Crystal & Space group & Theory & Remark & Total magnetic moment per atom [μB/atom] \\
\hline
PtCoMnV & Pmmm & PBEsol+SOC & doubtful & 0.32 \\